{"formula": "Cl₆GaY", "sg": "Fm3̄m", "xc": "SevenNet-0 (machine-learned potential)", "E_form [eV/atom]": -1.65}
{"formula": "BeP₄Si₂Zn", "sg": "Aem2", "xc": "PET-MAD-S 1.6 (machine-learned potential)", "E_form [eV/atom]": -0.39}
{"formula": "Hf2WV2Se10", "sg": "P-3m1", "xc": "rVV10", "E_form [eV/atom]": -0.76}
{"formula": "ordered In₀.₂₅Ga₀.₅Al₀.₂₅P", "sg": "P4̄2m", "xc": "r2SCAN", "E_form [eV/atom]": -0.52}
{"formula": "CdN₂Si", "sg": "R3̄m", "xc": "RPA@r²SCAN", "E_form [eV/atom]": 0.43}
{"formula": "AsCSc₃", "sg": "Cmcm", "xc": "PBEsol", "E_form [eV/atom]": -0.93}
{"formula": "AsIn₃N₂", "sg": "I4/mmm", "xc": "PBEsol", "E_form [eV/atom]": 0.41}
{"formula": "Ba5SrLa2Cd8", "sg": "I4/mmm", "xc": "HSE06", "E_form [eV/atom]": -0.32}